Simulation summary

We ran PBEsol on Mn2O6Y [P-31m, #162] and found that its elastic constant C13 is 121.3 GPa, its elastic constant C33 is 210.3 GPa, its elastic constant C44 is 74.22 GPa, its largest spin moment on one atom is 2.075 μB, its Poisson's ratio (Hill average) is 0.328 and its longitudinal speed of sound in a polycrystal is 7.304 km/s.
When ZnBe4Se2Te3 [I-4m2] is calculated with PBEsol, the elastic constant C13 is 45.64 GPa, the elastic constant C33 is 101.9 GPa, the elastic constant C44 is 47.87 GPa, the Poisson's ratio (Hill average) is 0.247, the longitudinal speed of sound in a polycrystal is 4.785 km/s and the transverse speed of sound in a polycrystal is 2.773 km/s.
When SrCoO6Br [P312] is calculated with PBEsol, the elastic constant C13 is 57.25 GPa, the elastic constant C33 is 144.2 GPa, the elastic constant C44 is 45.60 GPa, the Poisson's ratio (Hill average) is 0.287, the longitudinal speed of sound in a polycrystal is 6.213 km/s and the transverse speed of sound in a polycrystal is 3.396 km/s.
When Ba4TeSe3 [R-3m] is calculated with PBEsol, the elastic constant C13 is 28.52 GPa, the elastic constant C33 is 56.85 GPa, the elastic constant C44 is 30.33 GPa, the Poisson's ratio (Hill average) is 0.263, the longitudinal speed of sound in a polycrystal is 3.585 km/s and the transverse speed of sound in a polycrystal is 2.033 km/s.
When AgIrSc2 [P4/mmm, #123] is calculated with PBEsol, the elastic constant C13 is 103.7 GPa, the elastic constant C33 is 192.1 GPa, the elastic constant C44 is 62.72 GPa, the Poisson's ratio (Hill average) is 0.334, the longitudinal speed of sound in a polycrystal is 4.668 km/s and the transverse speed of sound in a polycrystal is 2.328 km/s.
We ran PBEsol on Ba2Br2MgS2 [I4/mmm, #139] and found that its elastic constant C13 is 21.22 GPa, its elastic constant C33 is 68.85 GPa, its elastic constant C44 is 10.92 GPa, its Poisson's ratio (Hill average) is 0.294, its longitudinal speed of sound in a polycrystal is 3.853 km/s and its transverse speed of sound in a polycrystal is 2.080 km/s.
We ran PBEsol on Cl4Fr2Sn [I4/mmm, #139] and found that its elastic constant C13 is 9.98 GPa, its elastic constant C33 is 35.83 GPa, its elastic constant C44 is 4.10 GPa, its Poisson's ratio (Hill average) is 0.335, its longitudinal speed of sound in a polycrystal is 2.534 km/s and its transverse speed of sound in a polycrystal is 1.263 km/s.
When Ta2W [I4/mmm] is calculated with PBEsol, the elastic constant C13 is 186.7 GPa, the elastic constant C33 is 344.6 GPa, the elastic constant C44 is 58.42 GPa, the Poisson's ratio (Hill average) is 0.373, the longitudinal speed of sound in a polycrystal is 4.296 km/s and the transverse speed of sound in a polycrystal is 1.935 km/s.
When CPbSiSn [R3m, #160] is calculated with LDA, the elastic constant C13 is 22.93 GPa, the elastic constant C33 is 106.7 GPa, the elastic constant C44 is 2.60 GPa and the Poisson's ratio (Hill average) is 0.388.
When NiPd4 [I4/mmm, #139] is calculated with PBEsol, the elastic constant C13 is 179.8 GPa, the elastic constant C33 is 250.7 GPa, the elastic constant C44 is 104.8 GPa, the largest spin moment on one atom is 0.921 μB, the Poisson's ratio (Hill average) is 0.345 and the longitudinal speed of sound in a polycrystal is 5.070 km/s.
When AgPSr [P-6m2, #187] is calculated with PBEsol, the elastic constant C13 is 25.62 GPa, the elastic constant C33 is 94.61 GPa, the elastic constant C44 is 27.89 GPa, the Poisson's ratio (Hill average) is 0.264, the longitudinal speed of sound in a polycrystal is 4.513 km/s and the transverse speed of sound in a polycrystal is 2.558 km/s.
When K2ZnGeO4 [I-4] is calculated with PBEsol, the elastic constant C13 is 50.75 GPa, the elastic constant C33 is 55.31 GPa, the elastic constant C44 is 33.89 GPa, the Poisson's ratio (Hill average) is 0.322, the longitudinal speed of sound in a polycrystal is 4.939 km/s and the transverse speed of sound in a polycrystal is 2.533 km/s.
We ran PBEsol on Au8Cr [I4/mmm, #139] and found that its elastic constant C13 is 157.0 GPa, its elastic constant C33 is 187.2 GPa, its elastic constant C44 is 38.95 GPa, its largest spin moment on one atom is 3.710 μB, its Poisson's ratio (Hill average) is 0.425 and its longitudinal speed of sound in a polycrystal is 3.366 km/s.
We ran rVV10 on Au2S4W [I-42m, #121] and found that its elastic constant C13 is 16.37 GPa, its elastic constant C33 is 29.06 GPa, its elastic constant C44 is 13.07 GPa and its Poisson's ratio (Hill average) is 0.261.
When CaHfN2 [P4/nmm, #129] is calculated with HSE06, the elastic constant C13 is 91.92 GPa, the elastic constant C33 is 205.5 GPa, the elastic constant C44 is 42.10 GPa and the Poisson's ratio (Hill average) is 0.371.
We ran PBEsol on IrTi2 [I4/mmm, #139] and found that its elastic constant C13 is 145.1 GPa, its elastic constant C33 is 275.2 GPa, its elastic constant C44 is 129.9 GPa, its Poisson's ratio (Hill average) is 0.274, its longitudinal speed of sound in a polycrystal is 5.615 km/s and its transverse speed of sound in a polycrystal is 3.134 km/s.
We ran PBEsol on C3Si2Ti [I-4m2, #119] and found that its elastic constant C13 is 139.9 GPa, its elastic constant C33 is 327.0 GPa, its elastic constant C44 is 65.87 GPa, its Poisson's ratio (Hill average) is 0.321, its longitudinal speed of sound in a polycrystal is 9.439 km/s and its transverse speed of sound in a polycrystal is 4.850 km/s.
We ran PBEsol on AgAlGa4Se8 [P-42m, #111] and found that its elastic constant C13 is 25.84 GPa, its elastic constant C33 is 47.61 GPa, its elastic constant C44 is 20.56 GPa, its Poisson's ratio (Hill average) is 0.282, its longitudinal speed of sound in a polycrystal is 3.564 km/s and its transverse speed of sound in a polycrystal is 1.963 km/s.
We ran PBEsol on I3KRb2 [P-3m1, #164] and found that its elastic constant C13 is 9.42 GPa, its elastic constant C33 is 15.46 GPa, its elastic constant C44 is 9.32 GPa, its Poisson's ratio (Hill average) is 0.291, its longitudinal speed of sound in a polycrystal is 2.314 km/s and its transverse speed of sound in a polycrystal is 1.256 km/s.
We ran GAM on Ga5AlP2As4 [R3] and found that its elastic constant C13 is 21.40 GPa, its elastic constant C33 is 144.1 GPa, its elastic constant C44 is 37.07 GPa, its Poisson's ratio (Hill average) is 0.209, its Vickers hardness (empirical estimate) is 6.699 GPa and its longitudinal speed of sound in a polycrystal is 5.245 km/s.
We ran PBEsol on Al3PO7 [R3m] and found that its elastic constant C13 is 120.2 GPa, its elastic constant C33 is 324.7 GPa, its elastic constant C44 is 88.81 GPa, its Poisson's ratio (Hill average) is 0.287, its longitudinal speed of sound in a polycrystal is 9.439 km/s and its transverse speed of sound in a polycrystal is 5.156 km/s.
When Cu2ZnCl4 [I-42m] is calculated with r2SCAN, the elastic constant C13 is 23.48 GPa, the elastic constant C33 is 37.33 GPa, the elastic constant C44 is 15.64 GPa, the Poisson's ratio (Hill average) is 0.330, the longitudinal speed of sound in a polycrystal is 3.253 km/s and the transverse speed of sound in a polycrystal is 1.637 km/s.
We ran PBEsol on MgZr2Al [P4/mmm] and found that its elastic constant C13 is 51.03 GPa, its elastic constant C33 is 134.1 GPa, its elastic constant C44 is 64.64 GPa, its Poisson's ratio (Hill average) is 0.277, its longitudinal speed of sound in a polycrystal is 5.413 km/s and its transverse speed of sound in a polycrystal is 3.006 km/s.
We ran HSE06 on NbPd [P4/nmm, #129] and found that its elastic constant C13 is 154.2 GPa, its elastic constant C33 is 283.1 GPa, its elastic constant C44 is 103.3 GPa and its Poisson's ratio (Hill average) is 0.411.